With SevenNet-0 (machine-learned potential), we obtain for LiAu6Cd in P4/mmm (+3% shear strain between [110] and [001]) an E_strained − E_unstrained of 0.251 meV/atom and a σ_shear of 0.164 GPa.